DFT results

[DFT-r2SCAN] SrCa3Au2Zn6 (Pm): theoretical density = 6.365 g/cm^3, nearest-neighbor distance averaged over all atoms = 2.794 angstrom, length of lattice vector a = 7.435 angstrom, lattice parameter b = 4.571 angstrom, length of lattice vector c = 7.631 angstrom, ∠(a, c) of the conventional cell = 90.71 deg
[DFT-HSE06] tetragonal TiNb2Sb (#131), In at the Sb position, on 1 of 8 sublattice sites: mean density of states in a window of roughly ±0.4 eV centred on EF = 0.823 states/eV per atom
[PET-OMat-S (machine-learned potential)] tetragonal GdCr2Si2 (#139), (100) surface plane, 5.7 Å slab: γ_surf = 2.11 J/m^2
[DFT-PBEsol] triclinic Y2Pd3Pt3Si (#1): average volume per atom = 17.2 Å³/atom
[DFT (LDA)] rhombohedral Ca4RhAg3 (#166), (10-10) surface plane, 7.3 Å slab (remark: doubtful: it includes the strain energy of another functional's geometry): γ_surf = 1.07 J/m^2
[PET-OMat-S (machine-learned potential)] cubic Mn3Ge (#223): average volume per atom = 11.7 Å³/atom
[DFT-r2SCAN] Sr2Au3Al4Sb (P-4m2), neutral H interstitial, 30-atom cell, from the pure elements (remark: doubtful: it includes the strain energy of another functional's geometry): formation energy E_f = 0.15 eV
[SevenNet-0 (machine-learned potential)] Co2Se3 (R-3c): bulk modulus K = 104 GPa
[vdW-DF-C09] orthorhombic Pd2Pt6In (#44) (remark: doubtful: it includes the strain energy of another functional's geometry): alloy formation enthalpy from the I4/mmm parent compounds Pt8In and Pd8In = -20.33 meV per atom
[r2SCAN+SOC] rhombohedral metallic rhodium (#166), (0001) surface plane, 4.4 Å slab: work function = 5.18 eV; vs expt.: Rh (Fm-3m): work function = 4.65 eV
[mBEEF] CaPdZnGa (R3m), (11-20) surface, 8.7 Å film (remark: doubtful: it includes the strain energy of another functional's geometry): γ_surf = 1.02 J/m^2
[DFT-r2SCAN] ilmenite nickel titanium oxide, K at the Ti position, on 1 of 8 sublattice sites (remark: not the ground state): net magnetic moment of the simulation cell (spin only) = 13 μ_B, maximum atom-resolved spin moment = 1.654 μ_B
[DFT-PBEsol] hexagonal Mg6ZnIn2 (#189), Al at the Mg position (12-fold site), on 1 of 18 sublattice sites: mean density of states in a window of roughly ±0.4 eV centred on EF = 0.379 states/eV per atom
[DFT-HSE06] triclinic SrBiNO5 (#1), Sb at the Bi position, on 1 of 4 sublattice sites: length of lattice vector a = 5.651 angstrom, lattice parameter b = 5.822 angstrom, length of lattice vector c = 7.865 angstrom, mean dopant-site bond length (CN = 4) = 2.078 angstrom, ΔV_atom/V_atom = -0.953 %
[HLE17] tetragonal Ac4O4BrCl3 (#107): me* = 0.71 mₑ
[mBJ] palmierite-type strontium orthovanadate (remark: doubtful): hole effective mass (harmonic mean over directions) = 2.671 mₑ
[MACE-MPA-0 (machine-learned potential)] orthorhombic ZnIn2SnN4 (#25): average volume per atom = 15.0 Å³/atom
[DFT-HSE06] tetragonal Zr2TaSi2 (#127), (100) surface plane, 10.2 Å slab: work function = 3.68 eV
[DFT-r2SCAN] Cu2MnSiS4 (I-42m), neutral Cu-on-Si antisite, 32-atom cell: calculated largest gap near EF = 0.584 eV, calculated HOMO-LUMO gap = 0.000 eV
[PET-OMat-S (machine-learned potential)] trigonal Hf3ZrBi2P2 (#156): ΔHf = -0.82 eV per atom
[DFT-HSE06] rhombohedral CsReCl6 (#148), (11-20) surface plane, 4.7 Å slab: calculated bandgap = 1.31 eV
[SOGGA] orthorhombic cobalt phosphoselenide (#61): ΔHf = -0.60 eV per atom
[DFT-r2SCAN] cubic Ba2ZrPdO6 (#225), vanadium at the Zr position, on 1 of 4 sublattice sites: length of lattice vector a = 8.150 angstrom, mean dopant-site bond length (CN = 6) = 1.918 angstrom, ΔV_atom/V_atom = -1.469 %
[optB88-vdW] orthorhombic Fe3CoPtNi3 (#69): mean density of states in a window of roughly ±0.4 eV centred on EF = 0.902 states/eV per atom, spin polarization near EF = -38.97 %, maximum atom-resolved spin moment = 2.666 μ_B
[r2SCAN+rVV10] tetragonal Y2Ni4CuAs3 (#115), neutral vacant Ni site (site 2 of 3), 30-atom supercell: mean density of states in a window of roughly ±0.4 eV centred on EF = 0.513 states/eV per atom
[PET-OMat-S (machine-learned potential)] KAuSe2 (P4/mbm), neutral K vacancy, 32-atom cell, from the pure elements: formation energy E_f = 2.57 eV
[DFT-r2SCAN] rhombohedral In2Al3PAs4 (#160), Ga at the In position (site 2 of 2), on 1 of 8 sublattice sites: ΔE_sub = -0.29 eV
[DFT-HSE06] orthorhombic Ga6Al2As7Sb (#25), N at the As position (site 3 of 4), on 1 of 14 sublattice sites: calculated largest gap near EF = 0.851 eV, calculated HOMO-LUMO gap = 0.851 eV
[SCAN+rVV10] monoclinic TiWO3 (#12), (100) surface plane, 15.6 Å slab: mean density of states in a window of roughly ±0.2 eV centred on EF = 0.486 states/eV per atom
[MS-PBEl] YbAl2Si2 (P-3m1), (11-20) surface, 12.4 Å film (remark: doubtful: it includes the strain energy of another functional's geometry): γ_surf = 0.97 J/m^2
[r2SCAN+SOC] hexagonal Y6ZnTe2 (#189), Se at the Te position, on 1 of 6 sublattice sites: mean density of states in a window of roughly ±0.4 eV centred on EF = 1.166 states/eV per atom
[r2SCAN+SOC] hexagonal Y2RuIn3 (#194), (10-10) surface plane, 5.0 Å slab: work function = 3.36 eV